formula  symmetry  method  remark  volume [Å³ per atom]
Ge3SnO6  R-3  DFT-r2SCAN  doubtful  12.3